Within DFT (LDA), Rb2HfCl4Br2 [I4/m] is found to have a formation energy of -2.1 eV per atom.
Ti3Te2Se [R32] was studied in DFT (r2SCAN), where its formation energy equals -0.9 eV per atom.